Simulation summary

* initially bare Cu(111), then modified (added O: 4.6 per nm²), recoil ejection of Cu from the surface, kick along the outward normal to the Cu atom, which has 9 Cu-Cu and 1 Cu-O bonds to the surface and lies 1.10 Å below the highest atom, 0.66 nm² cell at 0 K, one trajectory after a recoil of 6.947 eV: r2SCAN molecular dynamics magnetic moment within the Cu's atomic spheres (at 104.3 fs) 0.00 μB, magnetic moment within the Cu's atomic spheres (at 134.3 fs) 0.00 μB